Q: What does rSCAN give for Ni substituting for Zn (site 2 of 2) in MgCd3Zn4O8 in P3m1 (25% Ni)?
A: The net μ$_{spin}$ per cell is 2.074 Bohr magnetons and the largest single-site spin moment (m$_{max}$) is 1.543 Bohr magnetons.

Q: What does hybrid DFT (HSE06) give for a tellurium atom occupying a phosphorus lattice site (TeP) in zinc blende aluminum phosphide (on 1 of 16 sublattice sites) (remark: doubtful)?
A: The net μ$_{spin}$ per cell is 0.250 Bohr magnetons and the largest single-site spin moment (m$_{max}$) is 0.002 Bohr magnetons.

Q: What does AM05 give for a neutral silicon vacancy (VSi) (site 1 of 2) in ordered Sn$_{0.25}$Si$_{0.75}$O$_2$ in #71 (supercell size: 48 atoms) (remark: doubtful: the moment doesn't fit the electron count, so bands are partly filled on this k-mesh)?
A: The net μ$_{spin}$ per cell is 3.052 Bohr magnetons and the largest single-site spin moment (m$_{max}$) is 0.364 Bohr magnetons.

Q: What does LAK give for a neutral Zr vacancy in HfZrO4 in C2/m (36-atom cell)?
A: The net μ$_{spin}$ per cell is 4 Bohr magnetons and the largest single-site spin moment (m$_{max}$) is 0.605 Bohr magnetons.

Q: What does DFT (LDA) give for a phosphorus atom occupying a sulfur lattice site (PS) (3-fold site) in a sheet of bismuth sulfide (Bi$_2$S$_3$) (doped with 8.33% phosphorus)?
A: The net μ$_{spin}$ per cell is 0.985 Bohr magnetons and the largest single-site spin moment (m$_{max}$) is 0.327 Bohr magnetons.

Q: What does r²SCAN+D3(BJ) give for neutral indium on the phosphorus site (InP) (site 5 of 6) in indium gallium aluminum phosphide (In$_2$Ga$_3$AlP$_6$) in #156 (supercell size: 36 atoms) (remark: doubtful)?
A: The net μ$_{spin}$ per cell is 0.250 Bohr magnetons and the largest single-site spin moment (m$_{max}$) is 0.021 Bohr magnetons.

Task: estimate the DFT-PBE result for a silver atom occupying a cadmium lattice site (AgCd) in cubic cadmium selenide in #216 (on 1 of 16 sublattice sites) (remark: doubtful).
Answer: net μ$_{spin}$ per cell 0.138 Bohr magnetons and largest single-site spin moment (m$_{max}$) 0.016 Bohr magnetons

Task: estimate the AM05 result for N substituting for O in Ag2PbO2 in C2/c (12.5% N) (remark: doubtful: the moment doesn't fit the electron count, so bands are partly filled on this k-mesh).
Answer: net μ$_{spin}$ per cell 0.778 Bohr magnetons and largest single-site spin moment (m$_{max}$) 0.333 Bohr magnetons

Task: estimate the DFT (r2SCAN) result for a carbon atom occupying a nitrogen lattice site (CN) in lithium manganese nitride (Li$_2$MnN$_2$) in #164 (doped with 4.17% carbon).
Answer: net μ$_{spin}$ per cell 35 Bohr magnetons and largest single-site spin moment (m$_{max}$) 2.674 Bohr magnetons

Task: estimate the DFT-PBE result for a silver atom occupying a magnesium lattice site (AgMg) in ordered Mg$_{0.25}$Zn$_{0.75}$O in #156 (on 1 of 4 sublattice sites).
Answer: net μ$_{spin}$ per cell 0.998 Bohr magnetons and largest single-site spin moment (m$_{max}$) 0.291 Bohr magnetons

Q: What does r²SCAN+rVV10 give for a neutral antimony vacancy (VSb) (site 4 of 6) in gallium aluminum antimonide (Ga$_5$AlSb$_6$) in #156 (supercell size: 36 atoms) (remark: doubtful: the moment doesn't fit the electron count, so bands are partly filled on this k-mesh)?
A: The net μ$_{spin}$ per cell is 0.556 Bohr magnetons and the largest single-site spin moment (m$_{max}$) is 0.045 Bohr magnetons.

Task: estimate the TPSS result for a sulfur atom occupying a bromine lattice site (SBr) in ordered LiBr$_{0.75}$Cl$_{0.25}$ in #221 (on 1 of 12 sublattice sites).
Answer: net μ$_{spin}$ per cell 1 Bohr magnetons and largest single-site spin moment (m$_{max}$) 0.544 Bohr magnetons

Task: estimate the DFT-PBEsol result for a neutral hafnium vacancy (VHf) in a sheet of hafnium diselenide (HfSe$_2$) (supercell size: 36 atoms) (remark: doubtful: the moment doesn't fit the electron count, so bands are partly filled on this k-mesh).
Answer: net μ$_{spin}$ per cell 1.5 Bohr magnetons and largest single-site spin moment (m$_{max}$) 0.106 Bohr magnetons

Task: estimate the DFT-PBE result for a neutral aluminum vacancy (VAl) (site 1 of 4) in ordered In$_{0.2}$Al$_{0.8}$P$_{0.6}$As$_{0.4}$ in #160 (supercell size: 40 atoms) (remark: doubtful: the moment doesn't fit the electron count, so bands are partly filled on this k-mesh).
Answer: net μ$_{spin}$ per cell 1.223 Bohr magnetons and largest single-site spin moment (m$_{max}$) 0.127 Bohr magnetons

Task: estimate the DFT-PBE result for a carbon atom occupying a nitrogen lattice site (CN) (site 1 of 8) in ordered Ge$_{1.5}$Si$_{1.5}$N$_4$ in #6 (doped with 12.5% carbon) (remark: doubtful).
Answer: net μ$_{spin}$ per cell 0.109 Bohr magnetons and largest single-site spin moment (m$_{max}$) 0.044 Bohr magnetons

Q: What does DFT-PBEsol give for an aluminum atom occupying a germanium lattice site (AlGe) (site 2 of 2) in ordered Hf$_{0.5}$Zr$_{0.5}$GeO$_4$ in #82 (on 1 of 4 sublattice sites)?
A: The net μ$_{spin}$ per cell is 0.997 Bohr magnetons and the largest single-site spin moment (m$_{max}$) is 0.107 Bohr magnetons.

Task: estimate the DFT-PBE result for a neutral yttrium self-interstitial (Y$_\text{i}$) in lanthanum yttrium oxide (LaYO$_3$) in #10 (supercell size: 30 atoms) (remark: doubtful: the moment doesn't fit the electron count, so bands are partly filled on this k-mesh).
Answer: net μ$_{spin}$ per cell 1.11 Bohr magnetons and largest single-site spin moment (m$_{max}$) 0.287 Bohr magnetons

Task: estimate the DFT-PBE result for a neutral calcium vacancy (VCa) in calcium fluoride (CaF$_2$) in #225 (supercell size: 48 atoms).
Answer: net μ$_{spin}$ per cell 1.994 Bohr magnetons and largest single-site spin moment (m$_{max}$) 0.160 Bohr magnetons

Q: What does r²SCAN+D3(BJ) give for neutral hydrogen in an interstitial position (H$_\text{i}$) in gallium aluminum nitride (GaAl$_5$N$_6$) in #8 (supercell size: 36 atoms)?
A: The net μ$_{spin}$ per cell is 1.001 Bohr magnetons and the largest single-site spin moment (m$_{max}$) is 0.287 Bohr magnetons.

Task: estimate the DFT-PBEsol result for a neutral Ni interstitial in RbNiCl3 in P63/mmc (30-atom cell).
Answer: net μ$_{spin}$ per cell 12 Bohr magnetons and largest single-site spin moment (m$_{max}$) 1.416 Bohr magnetons

Task: estimate the DFT-PBEsol result for neutral fluorine in an interstitial position (F$_\text{i}$) in periclase (magnesium oxide) (supercell size: 32 atoms).
Answer: net μ$_{spin}$ per cell 1 Bohr magnetons and largest single-site spin moment (m$_{max}$) 0.556 Bohr magnetons

Q: What does rev-vdW-DF2 give for a tin atom occupying a gallium lattice site (SnGa) (site 2 of 4) in ordered Ga$_{0.5}$Al$_{0.5}$N in #160 (doped with 25% tin) (remark: doubtful: the moment doesn't fit the electron count, so bands are partly filled on this k-mesh)?
A: The net μ$_{spin}$ per cell is 0.531 Bohr magnetons and the largest single-site spin moment (m$_{max}$) is 0.128 Bohr magnetons.

Q: What does DFT (LDA) give for a bismuth atom occupying a germanium lattice site (BiGe) in ordered Ge$_{0.5}$Si$_{0.5}$C in #187 (on 1 of 9 sublattice sites) (remark: doubtful: the moment doesn't fit the electron count, so bands are partly filled on this k-mesh)?
A: The net μ$_{spin}$ per cell is 0.862 Bohr magnetons and the largest single-site spin moment (m$_{max}$) is 0.158 Bohr magnetons.

Task: estimate the DFT-PBEsol result for a neutral Li interstitial in K4ZnAs2 in R-3m (28-atom cell) (remark: doubtful: the moment doesn't fit the electron count, so bands are partly filled on this k-mesh).
Answer: net μ$_{spin}$ per cell 0.750 Bohr magnetons and largest single-site spin moment (m$_{max}$) 0.024 Bohr magnetons

Task: estimate the DFT-PBEsol result for a carbon atom occupying a nitrogen lattice site (CN) (site 1 of 5) in yttrium scandium aluminum nitride (YSc$_3$AlN$_5$) in #160 (on 1 of 15 sublattice sites) (remark: doubtful: the moment doesn't fit the electron count, so bands are partly filled on this k-mesh).
Answer: net μ$_{spin}$ per cell 0.692 Bohr magnetons and largest single-site spin moment (m$_{max}$) 0.171 Bohr magnetons

Q: What does DFT-PBEsol give for a neutral Ru vacancy in Fe7Ru in Im-3m (32-atom cell) (remark: doubtful)?
A: The net μ$_{spin}$ per cell is 65.47 Bohr magnetons.

Task: estimate the DFT-PBEsol result for an aluminum atom occupying a germanium lattice site (AlGe) in GeSi$_2$N$_4$ in #122 (on 1 of 4 sublattice sites).
Answer: net μ$_{spin}$ per cell 0.999 Bohr magnetons and largest single-site spin moment (m$_{max}$) 0.031 Bohr magnetons

Task: estimate the DFT (LDA) result for a fluorine atom occupying an oxygen lattice site (FO) (2-fold site) in BaSr$_2$MgGe$_2$O$_8$ in #164 (on 1 of 16 sublattice sites) (remark: doubtful).
Answer: net μ$_{spin}$ per cell 0.125 Bohr magnetons and largest single-site spin moment (m$_{max}$) 0.047 Bohr magnetons

Task: estimate the DFT-PBEsol result for a neutral manganese vacancy (VMn) in yttrium manganese oxide (Y$_2$Mn$_2$O$_7$) in #227 (supercell size: 44 atoms).
Answer: net μ$_{spin}$ per cell 17 Bohr magnetons and largest single-site spin moment (m$_{max}$) 2.271 Bohr magnetons

Q: What does LAK give for a neutral aluminum vacancy (VAl) (4-fold site) in LuAP (LuAlO$_3$) in #8 (supercell size: 30 atoms)?
A: The net μ$_{spin}$ per cell is 3 Bohr magnetons and the largest single-site spin moment (m$_{max}$) is 0.635 Bohr magnetons.

Task: estimate the DFT-PBE result for a nitrogen atom occupying a carbon lattice site (NC) (site 2 of 3) in tin carbide (SnC) in #186 (on 1 of 24 sublattice sites) (remark: doubtful: the moment doesn't fit the electron count, so bands are partly filled on this k-mesh).
Answer: net μ$_{spin}$ per cell 0.772 Bohr magnetons and largest single-site spin moment (m$_{max}$) 0.145 Bohr magnetons

Q: What does DFT (LDA) give for a neutral scandium vacancy (VSc) (site 2 of 3) in ordered Sc$_{0.875}$Al$_{0.125}$N in #65 (supercell size: 32 atoms) (remark: doubtful)?
A: The net μ$_{spin}$ per cell is 0.452 Bohr magnetons and the largest single-site spin moment (m$_{max}$) is 0.040 Bohr magnetons.